Simulation summary

An Al_{Ge} center in tetragonal Hf2PdGe2 in #127 (site fraction 1/12) was studied in BEEF-vdW (remark: doubtful: it includes the strain energy of another functional's geometry), where its energy of substitution equals 0.07 eV.

Within r2SCAN+rVV10, a Pd_{Rh} center in cubic ZrRh3B in #221 (site fraction 1/24) is found to have an energy of substitution of 0.96 eV.

A Hg_{In} center (site 1 of 2) in orthorhombic In2AlP3 in #20 (site fraction 1/8) was studied in DFT (r2SCAN), where its energy of substitution equals 1.88 eV.

Hf substituting for Zr in Sc2ZrS3 in P63/mmc (1 in 6) was studied in PET-OMat-S (machine-learned potential), where its energy of substitution equals 0.46 eV.

A Zr_{Cu} center in B2 PdCu (site fraction 1/16) was studied in DFT (PBEsol), where its energy of substitution equals -2.89 eV.

A Ge_{P} center (next to 4 N) in orthorhombic P4N6O in #58 (site fraction 1/16) was studied in DFT (LDA) (remark: doubtful: it includes the strain energy of another functional's geometry), where its energy of substitution equals 3.56 eV.

A P_{N} center in trigonal Zr6CN in #163 (site fraction 1/4) was studied in SG4 (remark: doubtful: it includes the strain energy of another functional's geometry), where its energy of substitution equals 1.59 eV.

Au substituting for Pd in Rh2Pd in P-3m1 (1 in 9) was studied in DFT (r2SCAN), where its energy of substitution equals 0.18 eV.

Within DFT (r2SCAN), an Au_{Pd} center (8-fold site) in hexagonal BaPd5 in #191 (site fraction 1/30) is found to have an energy of substitution of -0.44 eV.

Within PET-OMat-S (machine-learned potential), a Li_{Zn} center in tetragonal ScHfRhZn in #99 (site fraction 1/8) is found to have an energy of substitution of 0.89 eV.

A Si_{Al} center (next to 11 Al and 1 Ni) in tetragonal NiAl8 in #139 (site fraction 1/24) was studied in WC (remark: doubtful: it includes the strain energy of another functional's geometry), where its energy of substitution equals 0.21 eV.

A Si_{O} center (site 1 of 2) in rhombohedral BaNi4O8 in #166 (site fraction 1/16) was studied in DFT (r2SCAN) (remark: doubtful: a label or description may not fit the structure that was computed), where its energy of substitution equals -3.22 eV.

An As_{Se} center in rhombohedral Cu3NbS3Se in #160 (site fraction 1/4) was studied in rev-vdW-DF2 (remark: doubtful: it includes the strain energy of another functional's geometry), where its energy of substitution equals 1.71 eV.

A C_{P} center (site 4 of 5) in trigonal In5GaP5As in #156 (site fraction 1/20) was studied in r2SCAN+rVV10, where its energy of substitution equals 3.18 eV.

A Zr_{W} center (site 1 of 2) in orthorhombic TiTaW2Co12 in #38 (site fraction 1/4) was studied in hybrid DFT (HSE06), where its energy of substitution equals -1.15 eV.

A Ni_{Mn} center in monoclinic Li2MnBr5 in #8 (site fraction 1/4) was studied in r2SCAN+rVV10, where its energy of substitution equals 2.23 eV.

Within r2SCAN+SOC, S substituting for C (site 6 of 6) in Ge3Si5C6 in P1 (1 in 12) (remark: doubtful: it includes the strain energy of another functional's geometry) is found to have an energy of substitution of 2.26 eV.

A S_{N} center in orthorhombic Ti3InN in #65 (site fraction 1/6) was studied in DFT (PBEsol), where its energy of substitution equals 1.80 eV.

Within PET-OMAD-S (machine-learned potential), a Br_{Se} center (site 2 of 4) in monoclinic Ta7Se12 in #12 (site fraction 1/24) (remark: doubtful: it includes the strain energy of another functional's geometry) is found to have an energy of substitution of 0.72 eV.

Fe substituting for Ni (site 2 of 2) in Ni3V2O8 in Cmce (1 in 6) was studied in hybrid DFT (HSE06), where its energy of substitution equals -0.18 eV.

A Si_{As} center in triclinic Sr2SbSnAs in #2 (site fraction 1/6) was studied in MACE-MPA-0+D3(BJ) (machine-learned potential), where its energy of substitution equals 1.94 eV.

Within DFT (PBEsol), an O_{N} center in rhombohedral V3PdN in #166 (site fraction 1/7) is found to have an energy of substitution of -0.94 eV.

Within DFT (PBEsol), a Cd_{Hg} center (next to 2 Se and 2 Te) in monoclinic Hg2Zn4SeTe5 in #8 (site fraction 1/6) is found to have an energy of substitution of -0.59 eV.

Within rVV10, a Br_{S} center (site 2 of 4) in trigonal Hf4S4SeTe3 in #156 (site fraction 1/12) is found to have an energy of substitution of 0.30 eV.